DFT results

compound, space group, method, result
NaTl2HgCl5, Cmc21, r2SCAN+rVV10, average Na Bader charge 0.87 e; average Tl Bader charge 0.75 e; average Hg Bader charge 0.95 e; average Cl Bader charge -0.66 e
Mg5ZnGa6, Immm, DFT-r2SCAN, average Mg Bader charge 1.53 e; average Zn Bader charge -0.34 e; average Ga Bader charge -1.22 e
C5H4N2O5Pb, P21/c, r2SCAN+rVV10, average Pb Bader charge 1.53 e; average C Bader charge 1.11 e; average O Bader charge -1.27 e; average N Bader charge -1.32 e; average H Bader charge 0.48 e
Y4PtGa12, Im-3m, DFT-r2SCAN, average Y Bader charge 1.56 e; average Pt Bader charge -1.30 e; average Ga Bader charge -0.41 e
K2AgS8O26, P-1, DFT-r2SCAN, average K Bader charge 0.93 e; average Ag Bader charge 1.15 e; average S Bader charge 3.90 e; average O Bader charge -1.32 e
Y2Br2Cl, C2/m, r2SCAN+rVV10, average Y Bader charge 1.17 e; average Br Bader charge -0.75 e; average Cl Bader charge -0.84 e
C14H9Fe2O7PS2, P-1, r2SCAN+rVV10, average Fe Bader charge 0.79 e; average H Bader charge 0.09 e; average C Bader charge 0.25 e; average P Bader charge 3.22 e; average O Bader charge -1.23 e; average S Bader charge -0.26 e
MgTa2Co2, P4/mbm, DFT-r2SCAN, average Mg Bader charge 1.54 e; average Ta Bader charge 0.66 e; average Co Bader charge -1.43 e
Hf2Mn3Si, C2/m, DFT-r2SCAN, average Hf Bader charge 1.25 e; average Mn Bader charge -0.46 e; average Si Bader charge -1.11 e
Ta5MnRu6, Immm, DFT-r2SCAN, average Ta Bader charge 1.25 e; average Mn Bader charge 0.68 e; average Ru Bader charge -1.15 e
LaPdAuZn, R3m, DFT-r2SCAN, average La Bader charge 1.61 e; average Pd Bader charge -0.85 e; average Au Bader charge -1.03 e; average Zn Bader charge 0.27 e
Hf4SnSi, P4/mcc, DFT-r2SCAN, average Hf Bader charge 0.81 e; average Sn Bader charge -1.41 e; average Si Bader charge -1.83 e